First-principles data

According to HSE (33% exact exchange) defect energies in mass action, beryllium-doped GaP containing 20 mol% AlP, with a dopant concentration of 10^17.72 cm⁻³, after growth in 10^−1 bar of hydrogen at 1000 °C and anion share 0.45 followed by annealing at 550 °C has a log10 of the holes per cm³ of 17.64 and a log10 of the compensating charge per cm³ of 12.75.
At the VASP (PBEsol with hybrid band edges) level, Ga-doped (10^20.7 cm⁻³) SiGe with x_Ge = 8% and a growth temperature of 800 °C shows a log10 of the holes per cm³ of 20.53, an acceptor level of 0.0403 eV and a supersaturation of 0.570 eV.
According to VASP (PBEsol with hybrid band edges), SnS doped to 10^19.82 cm⁻³ with sodium, grown at 500 °C in 10^−2.5 bar of hydrogen with the anion chemical potential a fraction 1 of the way from the anion-poor to the anion-rich limit, and subsequently annealed at 275 °C (remark: hydrogen from H2 or its compound with the anion, whichever gives it the lower chemical potential) has a log10 of the holes per cm³ of 19.83, a log10 of the compensating charge per cm³ of 14.22, a log10 of the solubility per cm³ of 20.23 and a supersaturation of -0.157 eV.
According to VASP (PBEsol with hybrid band edges), MoTe₂ containing 10^19.5 Nb atoms/cm³, grown at 650 °C and anion richness 0.3 (0 = anion-poor, 1 = anion-rich) has a log10 of the holes per cm³ of 18.91, an acceptor level of 0.110 eV and a supersaturation of -0.471 eV.
At the HSE06 defect energies in mass action level, aluminum-doped 4H-SiC with a doping concentration of 10^17.8 cm⁻³, annealed at 1200 °C after growth at 1600 °C, an anion share of 1 and a hydrogen pressure of 10^−1 bar (remark: hydrogen from H2 or its compound with the anion, whichever gives it the lower chemical potential) shows a log10 of the holes per cm³ of 16.91 and a supersaturation of -1.17 eV.
At the VASP (PBEsol with hybrid band edges) level, annealed B-doped Si (B content 10^20.34 cm⁻³, growth temperature 750 °C, hydrogen pressure during growth 10^0 bar, annealing temperature 500 °C) shows a log10 of the holes per cm³ of 20.34, a log10 of the compensating charge per cm³ of 13.61 and a supersaturation of 0.601 eV.
According to our DFT code (r2SCAN), CdTe containing 10^17.2 As atoms/cm³, grown at 1000 °C and anion richness 0.25 (0 = anion-poor, 1 = anion-rich) has a log10 of the holes per cm³ of 17.83, an acceptor level of 0.0518 eV and a supersaturation of -1.19 eV.
At the VASP (PBEsol) level, Ge with 40% Si, doped with 10^19.33 cm⁻³ Ga, grown at 900 °C shows a log10 of the holes per cm³ of 19.34, a log10 of the solubility per cm³ of 20.77 and a supersaturation of -0.616 eV.
At the HSE (33% exact exchange) defect energies in mass action level, GaAs–40% GaP solid solution with 10^16.87 cm⁻³ Be doping, grown at 770 °C (anion share 0.5) shows a log10 of the holes per cm³ of 16.85.
At the VASP (PBEsol with hybrid band edges) level, 4H-SiC with aluminum and phosphorus doping concentrations of 10^20.5 and 10^20.1 cm⁻³, respectively, annealed at 1200 °C after growth at 2200 °C with an anion share of 1 and a hydrogen pressure of 10^−1 bar (remark: hydrogen from H2 or its compound with the anion, whichever gives it the lower chemical potential) shows a log10 of the holes per cm³ of 16.64, an acceptor level of 0.354 eV, a log10 of the solubility per cm³ of 20.48 and a supersaturation of 0.0204 eV.
According to VASP (PBEsol), CuGaO2, doped with 10^17.5 cm⁻³ Mg, grown at 890 °C with anion share 1 and copper share 1 has a log10 of the holes per cm³ of 20.47.
At the VASP (PBEsol) level, zinc-doped InAs containing 47 mol% GaAs, with a dopant concentration of 10^18.5 cm⁻³, after growth in 10^−1 bar of hydrogen at 850 °C and anion share 0.2 followed by annealing at 400 °C shows a log10 of the holes per cm³ of 18.57, an acceptor level of 0.0181 eV and a supersaturation of -0.798 eV.
According to HSE (33% exact exchange) defect energies with mass action, CuGaSe2, doped with 10^20.7 cm⁻³ Zn, grown at 950 °C with anion share 1 and copper share 1 has a log10 of the holes per cm³ of 20.00, a log10 of the compensating charge per cm³ of 20.31 and a supersaturation of -0.0404 eV.
At the VASP (PBEsol) level, Ga-doped (10^20.1 cm⁻³) GeSi with x_Si = 10% and a growth temperature of 800 °C shows a log10 of the holes per cm³ of 20.10, a log10 of the solubility per cm³ of 20.87 and a supersaturation of -0.538 eV.
According to VASP (PBEsol with hybrid band edges), silicon grown at 900 °C under a hydrogen partial pressure of 10^0 bar with gallium and tin concentrations of 10^20.35 and 10^20 cm⁻³ respectively has a log10 of the holes per cm³ of 20.33, an acceptor level of 0.0431 eV, a log10 of the solubility per cm³ of 19.47 and a supersaturation of 0.427 eV.
At the VASP (PBEsol) level, CuAlS₂:Mg ([Mg] = 10^18.6 cm⁻³, growth temperature 450 °C, anion share 1, Cu share 0.5) shows a log10 of the holes per cm³ of 19.48, a log10 of the compensating charge per cm³ of 16.12 and a supersaturation of -0.0192 eV.